When ordered Pt4NiZn0.5Hg0.5 in I4/mmm is calculated with LDA (remark: doubtful: it includes the strain energy of another functional's geometry), the E_f is -0.09 eV per atom.